Simulation summary

Crystal, System, Functional, Remark, Result
hydroxylated rutile-SnO2(110) carrying 4.7 terminal OH nm⁻² and 4.7 bridging OH nm⁻², "reaction O-H* + Sn(dmamp)2 → O-Sn(dmamp)* + Hdmamp (first ligand exchange; dmamp = 1-dimethylamino-2-methyl-2-propoxo), 1.29 nm² cell", r2SCAN+rVV10, crowded by its periodic images; sensitive to the slab's thickness, "d(H–O) at the TS (bond formed) 1.19 Å; d(Sn–O) at the TS (bond formed) 2.08 Å; R(O-H) in the transition-state geometry, bond broken 1.25 Å; R(Sn-O) in the transition-state geometry, bond broken 2.35 Å; R(Sn-N) in the transition-state geometry, bond broken 2.31 Å; lower bound on the imaginary frequency of the transition state 879 1/cm"
(101)-oriented alpha-cristobalite SiO2 with a silanol number of 4.9 OH/nm2 (all single silanols), "reaction O-H* + Al(OMe)3 → O-Al(OMe)2* + MeOH (first ligand exchange), 1.63 nm² cell", r2SCAN+rVV10, -, TS bond length of the new H-O bond 1.22 Å; TS bond length of the new Al-O bond 1.83 Å; saddle-point distance R(O···H) of the bond broken in the reaction 1.19 Å; saddle-point distance R(Al···O) of the bond broken in the reaction 1.80 Å; lower bound on the imaginary frequency of the transition state 519 1/cm
hydroxylated α-Al2O3(0001) slab carrying 15.3 bridging OH groups per square nanometre, "reaction O-H* + In(acac)3 → O-In(acac)2* + Hacac (first ligand exchange), 1.37 nm² cell", r2SCAN+rVV10, crowded by its periodic images, "TS bond length of the new H-O bond 1.03 Å; TS bond length of the new In-O bond 2.17 Å; saddle-point distance R(O···H) of the bond broken in the reaction 1.59 Å; transition-state In-O bond length, shorter of the two bonds broken 2.81 Å; interatomic In-O distance at the TS for the longer of two bonds that break 4.94 Å"
"Si(100)-(2×1), with one H on each dimer atom", "reaction Si-H* + Ti(C5Me5)(OMe)3 → Si-Ti(C5Me5)(OMe)2* + MeOH (ligand exchange on a hydrogen-ended surface), 1.18 nm² cell", r2SCAN+rVV10, the saddle may be that of another motion, TS bond length of the new H-O bond 1.01 Å; TS bond length of the new Ti-Si bond 3.56 Å; saddle-point distance R(Si···H) of the bond broken in the reaction 2.19 Å; saddle-point distance R(Ti···O) of the bond broken in the reaction 2.09 Å
clean (111) surface of Al, "reaction H2O → OH* + H* (dissociative adsorption), 1.10 nm² cell", r2SCAN+rVV10, -, "R(H-O) in the transition-state geometry, bond broken 1.36 Å; lower bound on the imaginary frequency of the transition state 1354 1/cm"